Calculated properties

a CuInP2S6-type monolayer of CuInP2S6, at -4% biaxial strain, uniform polarization reversal at fixed lattice, starting with the dipole pointing up, s is the path length over all atoms by r2SCAN+rVV10 (remark: not checked against measurements) → electrostatic potential jump across the slab at s = 0.24 Å, top minus bottom vacuum 0.40 V, electrostatic potential jump across the slab at s = 0.47 Å, top minus bottom vacuum 0.33 V, electrostatic potential jump across the slab at s = 0.71 Å, top minus bottom vacuum 0.24 V, electrostatic potential jump across the slab at s = 0.94 Å, top minus bottom vacuum 0.16 V, electrostatic potential jump across the slab at s = 1.17 Å, top minus bottom vacuum 0.08 V, electrostatic potential jump across the slab at s = 1.42 Å, top minus bottom vacuum 0.00 V
Si(100)-(2×1) slab with one NH2 at the same end of every dimer in a row and one H at the opposite end, Cl atom (no bond to the surface; accepting 2 H bonds from N) of reacted HCl (split into Cl (with no bond to the surface) and H (on N)), areal coverage of 0.85 per square nanometer by PBEsol ΔSCF on r2SCAN+rVV10 geometries (remark: not checked against measurements; other products may be lower) → Cl 2p3/2 core-level shift (CLS) from the line of Cl bound to H in gas-phase HCl -6.09 eV
gas-phase reaction ZrCl3(OSiMe3) → ZrCl3 + OSiMe3 by a collision-limit estimate on r2SCAN-D4//PBE0-D3(BJ) (remark: not checked against measurements) → upper bound on log10(k∞/s⁻¹) at 200 °C -40.7, upper bound on log10(k∞/s⁻¹) at 300 °C -30.2, upper bound on log10(k∞/s⁻¹) at 400 °C -22.9
parallel bilayer of BN midway between Ab Bc and Ab Ca stacking, in-plane lattice strained -2% along both axes, site letters run upward, cations lowercase and anions uppercase by r2SCAN+rVV10 (remark: not checked against measurements) → energy relative to Ab Bc stacking 4.16 meV per unit cell, interlayer spacing d (between the facing atomic planes) 3.324 Å
amorphous In-Ga-Zn oxide (In:Ga:Zn = 1:3:2), Ga atom (bonded to 4 O; 3.89 Å from the defect) at an O vacancy (charge +2; the missing O was bonded to 2 Ga and 1 Zn; nearest metals Ga at 2.3 Å, Zn at 2.7 Å, Ga at 3.2 Å, Ga at 3.4 Å and Zn at 3.5 Å) by HSE06 on r2SCAN geometries (remark: such values missed their lab check; a learned potential made the glass) → ⁷¹Ga quadrupole coupling constant (C_Q) -25.7 MHz
the reaction RuCl4* + Al* → RuCl3* + AlCl* on Ru(0001) by rev-vdW-DF2 (remark: this method missed its lab check; further bonds break past the saddle) → barrier height from the separately adsorbed reactants 0.32 eV
second intermediate in the aqueous cleavage of the Si-O bond of Si(OH)2-O in the ring Si(OH)2O(SiH2O)3 (a cluster model of SiO2) by water, 3 further explicit waters, in pure water, associative path; at this point: adduct by B3LYP-D4/C-PCM → Si–O distance to the leaving group 1.689 Å
pristine NiSi(010) in the Pnma setting with b as the smallest lattice parameter, surface Ni atom (bonded to 4 Si, and to Cl and Hf of the adsorbate; 0.3 Å above the adsorbate-free surface's top heavy atom) beside intact adsorbed HfCl4, areal coverage of 0.89 per square nanometer by r2SCAN ΔSCF on r2SCAN+rVV10 geometries (remark: its lab check passed, but had no case like this; the thin slab distorts; the surface is metastable, as it has a lower form) → Ni 2p3/2 binding energy shift relative to the substrate peak -0.73 eV, Ni 2p3/2 BE shift from the substrate line (initial-state part only) -0.74 eV, final-state (screening) contribution to the Ni 2p3/2 binding energy shift from the substrate line 0.01 eV
amorphous In-Ga-Zn oxide (In:Ga:Zn = 2:1:1), Ga atom (neighbours O at 1.85, 1.87, 1.89 and 2.08 Å; H at 1.76 Å; nearest metal In at 3.12 Å; 1.76 Å from the defect) at interstitial H (charge -1; as H on metal; nearest metals Ga at 1.8 Å, In at 2.1 Å, Zn at 2.6 Å, Zn at 2.7 Å and In at 3.0 Å) by r2SCAN meta-GGA (remark: such values missed their lab check; a learned potential made the glass; usually not the lowest form at this charge) → ⁷¹Ga quadrupole coupling constant (C_Q) -11.9 MHz, η (EFG) 0.68
gas-phase dissociation SiH3(OMe) → SiH3 + OCH3 by r2SCAN-D4//ωB97X-D3(BJ) (remark: not checked against measurements) → D_0 4.34 eV
dissociation of adsorbed Ni(CH3N(CH3)CH2C(CH3)O) into adsorbed Ni and adsorbed CH3N(CH3)CH2C(CH3)O on Al/Ni-terminated NiAl(110) by r2SCAN+rVV10//rev-vdW-DF2 (remark: the same calculation in rev-vdW-DF2 missed its lab check) → forward barrier E_a,fwd, referenced to the adsorbed reactant 1.09 eV
dissociative attachment process e + SiH2FBr → F + SiH2Br⁻ in the gas phase by B2GP-PLYP-D3(BJ)//ωB97X-D3(BJ) (remark: not checked against measurements) → 0 K thermochemical threshold energy 4.57 eV